First-principles data

With mBJ, we obtain for perovskite-type NbRbO3 in Amm2, orthorhombic an electron band mass of 0.80 m_e.
Calculations on Cu3K2RbP2 in R-3m, rhombohedral with r2SCAN (remark: doubtful) yield an electron band mass of 0.41 m_e.
With PBEsol, we obtain for NbIrSi in F-43m an electron band mass of 0.20 m_e.
Calculations on VGaO4 in P2/c, monoclinic with r2SCAN yield an electron band mass of 1.72 m_e.
Calculations on Sr2CeZrN4 in P2/m (1 + 1 superlattice) with PBEsol (remark: doubtful) yield an electron band mass of 0.33 m_e.
Calculations on cubic AlLaO3 with r2SCAN yield an electron band mass of 0.54 m_e.
With BLYP, we obtain for MgHgCd2Se4 in P2221 (2 + 2 superlattice) an electron band mass of 0.06 m_e.
Calculations on ordered MgGe0.5Si0.5N2 in I-4, tetragonal with HSE06 yield an electron band mass of 0.48 m_e.
Calculations on ordered Na0.5Li0.5BC in P-3m1, trigonal (3/3 SL) with PBEsol yield an electron band mass of 0.48 m_e.
With r2SCAN, we obtain for Al2InPSb2 in Imm2, orthorhombic an electron band mass of 0.21 m_e.
Calculations on ordered Sn0.5Ge0.5Se2 in P2221, orthorhombic (2/2 SL) with MVS yield an electron band mass of 0.72 m_e.
Calculations on SnPb3S2Te2 in Cm, monoclinic with r2SCAN yield an electron band mass of 0.20 m_e.
Calculations on SnSe2 in I-42d, tetragonal with mBJ yield an electron band mass of 0.44 m_e. Experiment gives SnSe2 (trigonal, P-3m1) an electron mass of 2.9 m_e (density-of-states).
With AM05, we obtain for AgAl2S3Br in Cm an electron band mass of 0.26 m_e.
Calculations on HfTiZr2S2Se6 in Pm (1 + 1 superlattice) with r2SCAN+D3(BJ) (remark: doubtful) yield an electron band mass of 0.53 m_e.
Calculations on CdHgS2 in R3m with r2SCAN yield an electron band mass of 0.06 m_e.
Calculations on HgMgCd4Se4Te2 in Pmn21, orthorhombic (2/2 SL) with MS2 yield an electron band mass of 0.08 m_e.
With r2SCAN+D3(BJ), we obtain for AuCuRb2C4 in P4/mmm, tetragonal (1/1 SL) an electron band mass of 0.44 m_e.
With OFR2, we obtain for ZnCdAs4 in F222 (1 + 1 superlattice) an electron band mass of 0.10 m_e.
With HLE16, we obtain for ordered Mg0.5Cd0.5S0.25Se0.75 in Cm, monoclinic an electron band mass of 0.25 m_e.
Calculations on Ag2SiTeSe2 in Cmc21, orthorhombic with PBEsol yield an electron band mass of 0.08 m_e.
With rVV10, we obtain for NiPtO4 in P-3m1 (2 + 2 superlattice) (remark: doubtful: the gap is so narrow that the bands may be inverted) an electron band mass of 1.21 m_e.
With r2SCAN, we obtain for RbAlAsH in R3m an electron band mass of 0.47 m_e.
With r2SCAN+D3(BJ), we obtain for SrNaSb in F-43m, cubic an electron band mass of 0.66 m_e.
With r2SCAN, we obtain for AuAgBa4O4F2 in C2/m, monoclinic (remark: doubtful) an electron band mass of 0.91 m_e.
With PBEsol, we obtain for Au3Rb2CsAs2 in R-3m, rhombohedral an electron band mass of 0.27 m_e.
Calculations on CuBSeS in I212121, orthorhombic (1/1 SL) with TASK (remark: doubtful) yield an electron band mass of 0.41 m_e.
With mBJ, we obtain for ScNaS2 in P3m1, trigonal an electron band mass of 1.03 m_e.
Calculations on AgTlS in P4/nmm, tetragonal with PBEsol yield an electron band mass of 0.14 m_e.
With r2SCAN, we obtain for AuLa2LiO2S2 in P-4m2, tetragonal an electron band mass of 0.38 m_e.
With PBEsol, we obtain for CdCN2 in R-3m, rhombohedral an electron band mass of 0.70 m_e.
Calculations on In2Ga2P2AsSb in C2 (1 + 1 superlattice) with rSCAN yield an electron band mass of 0.05 m_e.